crystal	space group	system	method	remark	result
LaMn2SiN	Cmcm	-	GGA-PBEsol	not the ground state	volume 14.0 Å³ per atom
rhombohedral KNbO3	R3m	-	mBJ	-	m_e* 1.10 m0
Nb2CSi	P63/mmc	V substituting for Nb, 1 in 16	HSE	-	substitution energy E_sub 0.36 eV
Pt7Pd	Fm-3m	Al(Pt) defect (next to 12 Pt), 1 of 28 replaced	GGA-PBEsol	-	substitution energy E_sub -2.81 eV
TiS3 (titanium trisulfide)	-	Ti(S) (q = 0) defect (3-fold site) in a sheet, supercell of 32 atoms	HSE12s	-	theoretical maximum gap around the Fermi energy 0.556 eV; theoretical energy gap between occupied and unoccupied states 0.556 eV
Y5HfN6	C2/m	V(Y) (q = 0) defect (site 3 of 3), supercell of 36 atoms	r²SCAN	-	density of states within about 0.4 eV of the Fermi energy 0.022 states/eV per atom
CuPt-type PdAg	-	Ag(Pd) (q = 0) defect, Pd-rich limit, 32-atom supercell	SG4	doubtful: it includes the strain energy of another functional's geometry	defect formation enthalpy ΔH_f 0.06 eV
BaSn2O3	Pnna	V(Sn) (q = 0) defect, supercell of 24 atoms	r²SCAN	-	theoretical energy gap between occupied and unoccupied states 0.000 eV
RuNi4Ga5	P4/mmm	(110) face, 8.3 Å thin film	r²SCAN-L	-	work function φ 4.72 eV
ordered ReS0.5Se1.5	P-1	P(Se) defect (site 2 of 3), 1 of 18 replaced	r²SCAN+D3(BJ)	-	lattice constant a 6.559 Å; b lattice parameter 6.602 Å; unit cell dimension c 6.708 Å; ⟨d⟩ from the doped site to its 3 NNs 2.435 Å; ΔV/V (per-atom volumes) -0.082 %
AlGa3P2As2	P-1	-	HSEsol	doubtful: it includes the strain energy of another functional's geometry	mixing energy relative to Ga2PAs and Al2PAs in the P21/m structure -4.780 meV per atom
RhPdZnGa	P4mm	(110) surface, 10.7 Å film	r²SCAN	-	γ_surf 1.36 J m⁻²
ZrAg5	C2/m	-	HISS	-	density of states within about 0.2 eV of the Fermi energy 0.403 states/eV per atom
Hf2InN	R-3m	P(N) defect, 1 of 7 replaced	DFT-LDA	-	density of states within about 0.4 eV of the Fermi energy 0.379 states/eV per atom
Ti2Pt2Se7Te	Pm	Mo(Pt) defect (next to 5 Se and 1 Te), 1 of 4 replaced	r²SCAN+rVV10	-	density of states within about 0.4 eV of the Fermi energy 0.429 states/eV per atom
Ni3Pb2S2	R-3m	neutral S vacancy, 28-atom cell, from the pure elements	WC	doubtful: it includes the strain energy of another functional's geometry	defect formation enthalpy ΔH_f 2.92 eV
Ti2TaNi2Al5	P4/mbm	(100) face, 17.2 Å thin film	DFT-LDA	-	density of states within about 0.2 eV of the Fermi energy 0.624 states/eV per atom
NaCaCrH6	F-43m	V(Ca) (q = 0) defect, supercell of 36 atoms	vdW-DF	-	total spin magnetic moment of the cell 10 Bohr magnetons; maximum local spin moment 2.388 Bohr magnetons
InB3P2As2	Amm2	-	GGA-PBEsol	-	compression modulus 106 GPa
SnGeBi4Te8	-	Pb(Bi) defect (site 2 of 2) in a sheet, 1 of 8 replaced	optB88-vdW	-	theoretical maximum gap around the Fermi energy 0.736 eV; theoretical energy gap between occupied and unoccupied states 0.000 eV
Ga3Al3Sb2PAs3	Cm	(010) face, 18.4 Å thin film	HLE16	-	ionization energy 6.14 eV
Sc4TiIr5	P4/mmm	(110) face, 4.4 Å thin film	HSEsol	-	theoretical band-gap energy 0.00 eV
Hf4C3	R-3m	(11-20) face, 4.9 Å thin film	r²SCAN	-	average nearest-neighbor distance ⟨d_NN⟩ 2.182 Å; slab thickness d between the centres of the outermost atoms 3.155 Å; shortest interatomic distance d_min 2.105 Å
Sc3Au2Ga4	C2/m	-	HSE	-	density of states within about 0.2 eV of the Fermi energy 0.346 states/eV per atom
ordered Mg0.5Hg0.5S	Cm	Cu(Mg) defect (site 2 of 2), 1 of 8 replaced	PET-OMat-S (machine-learned potential)	-	substitution energy E_sub 2.86 eV
ZrHgS2	R-3m	(11-20) face, 7.2 Å thin film	GGA-PBEsol	-	electron affinity χ 4.46 eV
SrMgZn2Ga2	C2/m	-	MACE-MPA-0 (machine-learned potential)	-	volume 21.3 Å³ per atom
TiNb3C2P2	P3m1	S substituting for P (next to 3 Nb and 3 Ti), 1 in 8	r²SCAN+SOC	-	density of states within about 0.4 eV of the Fermi energy 0.302 states/eV per atom
CaMgLa2	P4/mmm	-	HSE03+SOC	-	theoretical band-gap energy 0.00 eV
BaPd4Bi2	P42/mnm	neutral Pd-on-Ba antisite, 28-atom cell, from the pure elements	GGA-PBEsol	-	defect formation enthalpy ΔH_f 1.95 eV
Ni2Cu	I4_1/amd	-	vdW-DF2	-	theoretical band-gap energy 0.00 eV
Hf3ZnO	Cmcm	In(Zn) defect, 1 of 6 replaced	HSE	-	substitution energy E_sub 0.33 eV